DFT results

Compound  System  Functional  Remark  Relative energy of the parent bulk polymorph, referenced to bulk monoclinic P21/c [meV per cation]
a free-standing (001) film of 2 cation layers cut from tetragonal (P42/nmc) Hf0.5Zr0.5O2  indexed on a 3.6 × 3.6 × 5.2 Å cell, Hf and Zr in alternate planes, with 2 H2O taken up on each face per 26 Å² cell  r²SCAN+rVV10  not checked against measurements  94.5